DFT results

TiV₃O (P4/mmm, no. 123), (102) surface by PBEsol -> E_surf 2.9 J m-2
Sr₄Ta₃VO₁₂ (R3̄, no. 148), (101̄4) surface by r2SCAN -> E_surf 1.2 J m-2
Li₁₀Au₃Zn₄GaAl₂As₁₀ (C2, no. 5), (151̄) surface by r2SCAN (remark: may be polar) -> E_surf 0.5 J m-2
BiIn2GaO5 (P-6m2), (20-21) surface by r2SCAN -> E_surf 1.0 J m-2
Sc₃H₂S₂ (R3̄m, no. 166), (101̄4) surface by r2SCAN -> E_surf 1.2 J m-2
In₅AsP₄ (I4̄, no. 82), (210) surface by r2SCAN+rVV10 -> E_surf 0.8 J m-2
Y4Be4Al3Si (P-6m2), (20-21) surface by r2SCAN -> E_surf 1.4 J m-2
CuZn2Au3Si2Te8 (P2), (001) surface by r2SCAN -> E_surf 0.2 J m-2
Ta2MnB2 (P4/mbm), (201) surface by r2SCAN -> E_surf 3.1 J m-2
Mg₂HgTe₃ (Cc, no. 9), (331̄) surface by r2SCAN+rVV10 -> E_surf 0.4 J m-2
Pt4Zn3Ga (Pmmm), (111) surface by r2SCAN+rVV10 -> E_surf 1.7 J m-2
BaSbO₃ (Fm3̄m, no. 225), (311) surface by r2SCAN -> E_surf 0.3 J m-2
MgCrIrS₄ (Imma, no. 74), (101) surface by r2SCAN -> E_surf 1.1 J m-2
Y15Bi4Mg5AsSe15 (P4/mmm), (001) surface by r2SCAN+rVV10 -> E_surf 0.5 J m-2
Sr₂Sn (Pnma, no. 62), (111) surface by r2SCAN+rVV10 -> E_surf 0.7 J m-2
TaBeB (C2/m, no. 12), (112) surface by r2SCAN -> E_surf 3.4 J m-2
Na₃BSe₃ (C2/c, no. 15), (010) surface by r2SCAN -> E_surf 0.3 J m-2
PdCu₃Zn₄ (I4/mmm, no. 139), (100) surface by r2SCAN -> E_surf 1.4 J m-2
Ca₂AlTaN₄ (I4̄, no. 82), (101) surface by r2SCAN (remark: may be polar) -> E_surf 1.5 J m-2
MgNiO₂ (P4₂/mmc, no. 131), (112) surface by r2SCAN+U -> E_surf 2.9 J m-2
AgSe (Pa-3), (100) surface by r2SCAN -> E_surf 0.3 J m-2
Cd4SeS3 (P-43m), (210) surface by r2SCAN -> E_surf 0.7 J m-2
Mg₂Re₂Te₅ (R3̄, no. 148), (101̄1) surface by r2SCAN (remark: may be polar) -> E_surf 0.2 J m-2
Ba₂SrAl₆Si₂O₁₆ (C2, no. 5), (111̄) surface by r2SCAN -> E_surf 1.3 J m-2
TaWAs2 (P-6m2), (10-12) surface by r2SCAN -> E_surf 1.6 J m-2
PaCoGe (P6₃mc, no. 186), (112̄4) surface, without spin polarization by r2SCAN -> E_surf 1.6 J m-2
Li4ZnGa2 (R-3m), (01-12) surface by r2SCAN -> E_surf 0.7 J m-2
Mg₃As₂I₁₂ (P3̄, no. 147), (0001) surface by r2SCAN -> E_surf 0.0 J m-2
SrTaN₂ (R3̄m, no. 166), (101̄1) surface by r2SCAN -> E_surf 0.9 J m-2
LaBN₂ (P2₁, no. 4), (001) surface by r2SCAN -> E_surf 1.1 J m-2
CsCu3Se3 (P63/mcm), (11-22) surface by r2SCAN+rVV10 -> E_surf 0.2 J m-2
Ba2PbInTi2Nb2O12 (P-4m2), (001) surface by r2SCAN -> E_surf 0.8 J m-2